Calculated properties

Q: What does TASK give for Si on Ga's site with added H near the interface of Al2O3 on GaN(0001) (in the GaN, 6.1 Å away from interface 1 with Al2O3, gallium face (0001)) (remark: one site in one model; a metastable level in HSE06; the passivant doesn't stay bonded at the defect; the same calculation in HSE06 missed its lab check)?
A: The ε(+1/0) − E_VBM, GaN is 0.81 eV.

Q: What does HISS give for an O vacancy with added H near the interface of SiO2 on the polar faces of GaN (1.4 Å deep in a-SiO2 on N-face GaN (000-1), interface 2) (remark: one site in one model; a metastable level in HSE06; its depth differs with its charge; the same calculation in HSE06 missed its lab check)?
A: The ε(0/-1) − E_VBM, GaN is 3.43 eV.

Q: What does r2SCAN give for a Ga dangling bond (backed by three N) with added H near the interface of Si3N4 on the polar faces of GaN (0.6 Å into the GaN from interface 1, the Ga face, (0001), of GaN against Si3N4) (remark: one site in one model; one charge is only metastable; a lower structure may be missing; the passivant doesn't stay bonded at the defect; a form with H as a separate proton is probably lower; the defect moves or rebonds away from this site; the same calculation in HSE06 missed its lab check)?
A: The ε(0/-2) − E_VBM, GaN is 2.53 eV.